Calculated properties

DFT (PBEsol) predicts that tetragonal CsMg4PAs2 [P4/mmm, no. 123] has a C13 of 11.04 GPa, a C33 of 42.01 GPa, a C44 of 12.34 GPa, a ν_H of 0.218, a polycrystalline P-wave velocity of 4.151 km/s and a v_t (polycrystal) of 2.493 km/s.
DFT (PBEsol) gives AcSBr [P4/nmm] a C13 of 28.43 GPa, a C33 of 88.50 GPa, a C44 of 11.62 GPa, a ν_H of 0.342, a polycrystalline P-wave velocity of 3.505 km/s and a v_t (polycrystal) of 1.719 km/s.
DFT-LDA predicts that tetragonal rubidium potassium calcium hydride RbKCaH4 [I4mm, no. 107] has a C13 of 13.52 GPa, a C33 of 52.30 GPa, a C44 of 10.67 GPa, a ν_H of 0.263, a polycrystalline P-wave velocity of 4.548 km/s and a v_t (polycrystal) of 2.580 km/s.
DFT (PBEsol) gives hexagonal molybdenum ruthenium germanide MoRuGe [P-6m2, no. 187] a C13 of 95.51 GPa, a C33 of 491.1 GPa, a C44 of 76.41 GPa, a Drude ħω_p (rms average over x, y and z) of 4.880 eV, a bare in-plane plasma frequency ω_p,ab of 4.993 eV and an intraband plasma frequency ω_p (E ∥ c) of 4.647 eV.
DFT (PBEsol) predicts that TaRu3Co2 [P-6m2] has a C13 of 175.9 GPa, a C33 of 495.9 GPa, a C44 of 69.77 GPa, a maximum atom-resolved spin moment of 1.000 μ_B, a ν_H of 0.351 and a polycrystalline P-wave velocity of 5.577 km/s.
DFT (PBEsol) predicts that tetragonal Ir-Rh-Ni compound Ir2RhNi [I-4m2, no. 119] has a C13 of 240.5 GPa, a C33 of 518.5 GPa, a C44 of 221.7 GPa, a ν_H of 0.273, a polycrystalline P-wave velocity of 5.685 km/s and a v_t (polycrystal) of 3.176 km/s.
HSE06 hybrid DFT gives tetragonal cesium sodium zinc sulfide CsNaZnS2 [I-4m2, no. 119] a C13 of 12.79 GPa, a C33 of 37.38 GPa, a C44 of 8.74 GPa, a ν_H of 0.274, a polycrystalline P-wave velocity of 3.472 km/s and a v_t (polycrystal) of 1.937 km/s.
DFT (PBEsol) gives trigonal Ca2CoZnO2Se2 [P3m1, no. 156] (remark: not the ground state) a C13 of 45.59 GPa, a C33 of 91.64 GPa, a C44 of 30.13 GPa, a maximum atom-resolved spin moment of 2.015 μ_B, a ν_H of 0.305 and a polycrystalline P-wave velocity of 4.882 km/s.
DFT (PBEsol) predicts that rhombohedral ordered AlP0.2As0.8 [R3m, no. 160] has a C13 of 39.54 GPa, a C33 of 145.7 GPa, a C44 of 35.88 GPa, a ν_H of 0.270, a Vickers hardness (empirical model) of 6.153 GPa and a polycrystalline P-wave velocity of 6.113 km/s.
DFT (PBEsol) gives Mo2RuNi [I4/mmm] a C13 of 209.9 GPa, a C33 of 448.8 GPa, a C44 of 174.4 GPa, a Drude ħω_p (rms average over x, y and z) of 6.769 eV, a bare in-plane plasma frequency ω_p,ab of 7.110 eV and an intraband plasma frequency ω_p (E ∥ c) of 6.030 eV.
r2SCAN+D3(BJ) predicts that Sr2AsPS6 [R3] has a C13 of 8.81 GPa, a C33 of 25.08 GPa, a C44 of 2.17 GPa and a ν_H of 0.371.
DFT (PBEsol) predicts that rhombohedral Ba-Ir-Ni compound BaIr2Ni [R-3m, no. 166] has a C13 of 17.57 GPa, a C33 of 156.7 GPa, a C44 of 10.21 GPa and a ν_H of 0.325.
DFT (PBEsol) gives trigonal GaSiO3 [P-31m, no. 162] a C13 of 69.47 GPa, a C33 of 208.4 GPa, a C44 of 41.32 GPa, a ν_H of 0.287, a polycrystalline P-wave velocity of 7.659 km/s and a v_t (polycrystal) of 4.186 km/s.
DFT (PBEsol) gives tetragonal Ru-Pt-Al compound RuPtAl2 [P4/mmm, no. 123] a C13 of 154.1 GPa, a C33 of 328.3 GPa, a C44 of 121.7 GPa, a ν_H of 0.272, a polycrystalline P-wave velocity of 5.909 km/s and a v_t (polycrystal) of 3.309 km/s.
DFT (PBEsol) predicts that tetragonal gold gallium selenide AuGaSe2 [P42/m, no. 84] has a C13 of 6.00 GPa, a C33 of 50.64 GPa, a C44 of 3.55 GPa, a ν_H of 0.256, a polycrystalline P-wave velocity of 1.672 km/s and a v_t (polycrystal) of 0.957 km/s.
DFT (PBEsol) predicts that rhombohedral BaCaBiPO6 [R3, no. 146] has a C13 of 83.78 GPa, a C33 of 232.3 GPa, a C44 of 41.19 GPa, a ν_H of 0.331, a polycrystalline P-wave velocity of 5.561 km/s and a v_t (polycrystal) of 2.798 km/s.
GFN1-xTB (tight binding) gives BeCu2Br4 [I-42m] a C13 of 23.80 GPa, a C33 of 41.72 GPa, a C44 of 14.82 GPa, a ν_H of 0.324, a polycrystalline P-wave velocity of 3.038 km/s and a v_t (polycrystal) of 1.552 km/s.
r2SCAN meta-GGA predicts that trigonal Ba3S2Se [P-3m1, no. 164] has a C13 of 30.56 GPa, a C33 of 66.76 GPa, a C44 of 32.32 GPa, a ν_H of 0.256, a polycrystalline P-wave velocity of 4.109 km/s and a v_t (polycrystal) of 2.353 km/s.
DFT (PBEsol) predicts that CsRb3S2 [P-4m2] has a C13 of 10.47 GPa, a C33 of 30.13 GPa, a C44 of 5.78 GPa, a ν_H of 0.314, a polycrystalline P-wave velocity of 2.888 km/s and a v_t (polycrystal) of 1.504 km/s.
HSE06 hybrid DFT gives tetragonal Ti-Zn-Sn compound Ti2ZnSn [I4/mmm, no. 139] a C13 of 81.17 GPa, a C33 of 188.7 GPa, a C44 of 101.4 GPa, a ν_H of 0.244, a polycrystalline P-wave velocity of 5.617 km/s and a v_t (polycrystal) of 3.268 km/s.
DFT (PBEsol) predicts that tetragonal Mo-Cu compound MoCu [P4/mmm, no. 123] has a C13 of 172.9 GPa, a C33 of 278.9 GPa, a C44 of 130.1 GPa, a ν_H of 0.372, a polycrystalline P-wave velocity of 5.549 km/s and a v_t (polycrystal) of 2.508 km/s.
DFT (PBEsol) predicts that rhombohedral titanium gallium carbide Ti2GaC [R3m, no. 160] has a C13 of 66.75 GPa, a C33 of 284.1 GPa, a C44 of 100.1 GPa, a ν_H of 0.200, a polycrystalline P-wave velocity of 7.340 km/s and a v_t (polycrystal) of 4.493 km/s.
DFT (PBEsol) gives trigonal manganese tantalum gallium carbide MnTaGaC [P-3m1, no. 164] a C13 of 124.0 GPa, a C33 of 295.5 GPa, a C44 of 128.6 GPa, a maximum atom-resolved spin moment of 2.076 μ_B, a ν_H of 0.252 and a polycrystalline P-wave velocity of 5.716 km/s.
DFT (PBEsol) predicts that trigonal aluminum tin oxide AlSnO3 [P-31m, no. 162] has a C13 of 54.14 GPa, a C33 of 158.6 GPa, a C44 of 23.87 GPa, a ν_H of 0.314, a polycrystalline P-wave velocity of 6.054 km/s and a v_t (polycrystal) of 3.154 km/s.
DFT (PBEsol) gives tetragonal Zr-Ti-Pt compound ZrTiPt [I4mm, no. 107] a C13 of 134.3 GPa, a C33 of 187.9 GPa, a C44 of 84.56 GPa, a Drude ħω_p (rms average over x, y and z) of 4.583 eV, a bare in-plane plasma frequency ω_p,ab of 4.849 eV and an intraband plasma frequency ω_p (E ∥ c) of 3.998 eV.
DFT (PBEsol) gives trigonal Ru-Co-Ni compound RuCo3Ni2 [P3m1, no. 156] a C13 of 144.5 GPa, a C33 of 441.5 GPa, a C44 of 100.0 GPa, a maximum atom-resolved spin moment of 1.725 μ_B, a ν_H of 0.298 and a polycrystalline P-wave velocity of 6.369 km/s.
DFT (PBEsol) gives trigonal PbZnSSe [P3m1, no. 156] a C13 of 38.32 GPa, a C33 of 81.99 GPa, a C44 of 23.38 GPa, a ν_H of 0.315, a polycrystalline P-wave velocity of 3.607 km/s and a v_t (polycrystal) of 1.873 km/s.
DFT-LDA gives tetragonal ordered PdS0.5Se0.5 [P-4m2, no. 115] a C13 of 114.2 GPa, a C33 of 244.8 GPa, a C44 of 10.46 GPa, a ν_H of 0.428, a polycrystalline P-wave velocity of 4.385 km/s and a v_t (polycrystal) of 1.551 km/s.
HSE06 hybrid DFT gives tetragonal calcium palladium hydride Ca2PdH4 [I4/mmm, no. 139] a C13 of 24.58 GPa, a C33 of 98.24 GPa, a C44 of 20.74 GPa, a ν_H of 0.250, a polycrystalline P-wave velocity of 4.892 km/s and a v_t (polycrystal) of 2.826 km/s.
DFT (PBEsol) predicts that tetragonal cesium sodium cadmium sulfide CsNaCdS2 [I-4m2, no. 119] has a C13 of 12.89 GPa, a C33 of 34.10 GPa, a C44 of 8.21 GPa, a ν_H of 0.272, a polycrystalline P-wave velocity of 3.184 km/s and a v_t (polycrystal) of 1.782 km/s.
DFT (PBEsol) gives rhombohedral Zr-Cr-Fe compound Zr2CrFe3 [R-3m, no. 166] (remark: not the ground state) a C13 of 143.7 GPa, a C33 of 251.4 GPa, a C44 of 46.04 GPa, a maximum atom-resolved spin moment of 0.802 μ_B, a ν_H of 0.354 and a polycrystalline P-wave velocity of 5.819 km/s.
DFT (PBEsol) gives tetragonal cesium potassium rubidium selenide Cs2KRbSe2 [P-4m2, no. 115] a C13 of 9.60 GPa, a C33 of 25.12 GPa, a C44 of 4.23 GPa, a ν_H of 0.336, a polycrystalline P-wave velocity of 2.524 km/s and a v_t (polycrystal) of 1.254 km/s.